Calculated properties

At the r²SCAN+D3(BJ) level, Bi substituting for Sn (site 3 of 3) in TiSn3S4Se4 (space group Pm) (1 in 6) shows a substitution energy of 1.28 eV.
According to GGA-PBEsol, a substitutional Al impurity at the Fe site in Fe2Pd5 (space group P-1) (1 in 8) has a substitution energy of -2.11 eV.
According to r²SCAN, a substitutional Ni impurity at the Hf site in rock salt HfN (1 in 16) has a substitution energy of 2.98 eV.
At the MS0 level, a substitutional La impurity at the Y site in YCu2BiO2Se2 (space group P4mm) (1 in 4) (remark: doubtful: it includes the strain energy of another functional's geometry) shows a substitution energy of -0.04 eV.
At the GGA-PBEsol level, a substitutional vanadium impurity at the Mo site in monoclinic ZrMo2O8 (space group C2/c) (1 in 8) (remark: doubtful: the cell isn't fully relaxed) shows a substitution energy of 1.19 eV.
At the LAK level, Br substituting for Se in Ag3NO3Se (space group R3c) (1 in 4) (remark: doubtful: it includes the strain energy of another functional's geometry) shows a substitution energy of 5.26 eV.
According to GGA-PBEsol, Si substituting for Ga in Ta10Ga6C (space group P-31m) (1 in 12) has a substitution energy of -1.00 eV.
According to GGA-PBEsol, a substitutional Sn impurity at the Zr site (3-fold site) in ZrMoCN (space group P3) (1 in 9) has a substitution energy of 2.87 eV.
According to TM, a substitutional Al impurity at the Ga site (next to 3 As and 1 P) in Ga7P4As3 (space group Imm2) (1 in 14) (remark: doubtful: it includes the strain energy of another functional's geometry) has a substitution energy of -0.21 eV.
At the r²SCAN level, a substitutional Lu impurity at the Sc site (next to 3 Sb, 2 Sc and 3 Te) in Sc10Sb3Te3 (space group P-62m) (1 in 20) shows a substitution energy of 0.29 eV.
According to BEEF-vdW, a substitutional Mo impurity at the Ti site in Heusler TiPd2Al (space group Fm-3m) (1 in 8) has a substitution energy of 2.13 eV.
At the SOGGA level, a substitutional W impurity at the Sc site in ScS (space group P6_3/mmc) (1 in 16) shows a substitution energy of 4.84 eV.
According to BEEF-vdW, a substitutional In impurity at the Zn site in Mg3Y3AgCuZn (space group P3) (1 in 6) (remark: doubtful: it includes the strain energy of another functional's geometry) has a substitution energy of -0.17 eV.
At the LDA level, Ca substituting for Cd in chalcopyrite CdGeP2 (space group I-42d) (1 in 8) (remark: doubtful: it includes the strain energy of another functional's geometry) shows a substitution energy of -0.96 eV.
At the GGA-PBEsol level, a substitutional S impurity at the Se site (5-fold site) in BaBiSe3 (space group P-1) (1 in 18) shows a substitution energy of -0.13 eV.
According to r²SCAN+D3(BJ), a substitutional As impurity at the Se site (site 3 of 7) in TiSn3SSe7 (space group Pm) (1 in 14) has a substitution energy of 1.71 eV.
At the GGA-PBEsol level, a substitutional Co impurity at the Ru site in Nb6RuAu (space group Pm-3) (1 in 4) shows a substitution energy of 0.76 eV.
According to MACE-MPA-0 (machine-learned potential), a substitutional Ge impurity at the Au site in purple gold (AuAl2) (1 in 8) has a substitution energy of 1.37 eV.
According to HSE06+D3(BJ), a substitutional Lu impurity at the Sn site in α-SnO (1 in 16) has a substitution energy of -3.34 eV.
According to BLYP, a substitutional Co impurity at the Ni site in Ni2Si3 (space group P6_3/mmc) (1 in 12) (remark: doubtful: it includes the strain energy of another functional's geometry) has a substitution energy of -0.11 eV.
According to N12, a substitutional Cd impurity at the Cr site (8-fold site) in Cr4VTe8 (space group P-3m1) (1 in 8) (remark: doubtful: it includes the strain energy of another functional's geometry) has a substitution energy of 0.32 eV.
At the SCAN+rVV10 level, a substitutional S impurity at the Te site in Sb2Se2Te (space group R-3m) (1 in 7) (remark: doubtful: it includes the strain energy of another functional's geometry) shows a substitution energy of -0.21 eV.
At the PET-OMat-S (machine-learned potential) level, a substitutional Fe impurity at the Ir site (site 1 of 2) in SrIr2P2 (space group P3_2) (1 in 18) shows a substitution energy of 0.36 eV.
According to GGA-PBEsol, a substitutional P impurity at the N site (next to 1 Cr) in LaZr2CrN4 (space group P2_1/m) (1 in 16) has a substitution energy of 2.33 eV.
According to MACE-MPA-0 (machine-learned potential), a substitutional Mo impurity at the Ti site in MAX-phase Ti2GaC (1 in 16) has a substitution energy of 0.84 eV.
According to rVV10, Nb substituting for Hf (site 1 of 2) in Hf4TaSe10 (space group P-1) (1 in 8) has a substitution energy of 1.71 eV.
At the GGA-PBEsol level, Cd substituting for In (next to 6 Cu) in CoCuIn2 (space group P6/mmm) (1 in 18) shows a substitution energy of 0.19 eV.
According to N12, a substitutional Ti impurity at the Ga site in Heusler Co2MnGa (1 in 8) (remark: doubtful: it includes the strain energy of another functional's geometry) has a substitution energy of 0.24 eV.
At the PET-OMat-S (machine-learned potential) level, a substitutional Pd impurity at the Ni site in Na2NiH4 (space group I4/mmm) (1 in 9) shows a substitution energy of -0.35 eV.
According to r²SCAN-L, a substitutional Cd impurity at the Al site (site 1 of 3) in FeAl6 (space group Cmcm) (1 in 24) (remark: doubtful: it includes the strain energy of another functional's geometry) has a substitution energy of 0.93 eV.
According to r²SCAN, a substitutional Lu impurity at the Y site in Mg3Y2Cu (space group R-3m) (1 in 8) has a substitution energy of 0.13 eV.
At the r²SCAN level, a substitutional Cd impurity at the Ga site in V4GaC2 (space group Cmcm) (1 in 6) shows a substitution energy of 1.94 eV.